DFT results

H at the Σ13 (510)[001] symmetric tilt grain boundary in bcc Mo (one solute atom per 0.76 nm²) was studied in DFT-r2SCAN (remark: this method missed its lab check), where its solute trapping energy at the most stable trap site relative to an interstitial site in bulk Mo, negative if trapped equals -1.00 eV.